At the r2SCAN+rVV10 on rescaled rev-vdW-DF2 geometries level, F at a subsurface interstitial site of Al-terminated RuAl(100) (7 F adatoms per cell (9.8 nm⁻²), the most weakly bound one moved to its preferred subsurface site no deeper than 2.15 Å while the rest remain adsorbed) (remark: the same calculation in rev-vdW-DF2 missed its lab check on pure metals) shows a ΔE vs. F(ads) of 2.50 eV.